First-principles data

Calculations on the Ag cluster of 2 atoms on the hydroxylated α-Al<sub>2</sub>O<sub>3</sub>(0001) surface, with 15.3 bridging OH per nm² (lowest-energy structure found, unreacted with the surface) with PBEsol (remark: the same calculation in r2SCAN+rVV10 missed its lab check) yield a binding energy per atom against isolated adatoms (positive if bound) of 0.96 eV, an energy to detach one atom as an isolated adatom of 1.92 eV, an energy per atom relative to the bulk metal of 1.68 eV and a binding energy per atom against free atoms (positive if bound) of 1.41 eV.

Calculations on a 2-atom W cluster on θ-TaN(0001) terminated by one monolayer of NH in the next N positions (lowest-energy structure found, unreacted with the surface) with PBEsol (remark: the same calculation in r2SCAN+rVV10 missed its lab check; rests on an intact structure that is metastable against reacting with the surface; an idealized termination) yield a binding energy per atom against isolated adatoms (positive if bound) of 0.33 eV, an energy to detach one atom as an isolated adatom of 0.66 eV, an energy per atom relative to the bulk metal of 3.73 eV and a binding energy per atom against free atoms (positive if bound) of 5.42 eV.

Calculations on Cu_5 cluster on the clean GaAs(110) surface (lowest-energy structure found, unreacted with the surface) with rev-vdW-DF2 (remark: the same calculation in r2SCAN+rVV10 missed its lab check; may include a change of the surface itself; an atom lies within the surface) yield a binding energy per atom against isolated adatoms (positive if bound) of 0.69 eV, an energy per atom relative to the bulk metal of 0.82 eV, a binding energy per atom against free atoms (positive if bound) of 2.78 eV and an energy to split into adsorbed clusters of 3 and 2 atoms of 0.73 eV.

With HSE06+D3(BJ)//r2SCAN+rVV10, we obtain for adsorbed Zn cluster of size n = 6 on Si(111) whose top Si atoms each carry one H (lowest-energy structure found, unreacted with the surface) (remark: the same calculation in r2SCAN+rVV10 missed its lab check; a larger cell may hold a lower, longer shape; rests on an intact structure that is metastable against reacting with the surface) a binding energy per atom against isolated adatoms (positive if bound) of 0.16 eV, a binding energy per atom against free atoms (positive if bound) of 0.41 eV and an energy to split into adsorbed clusters of 4 and 2 atoms of 0.40 eV.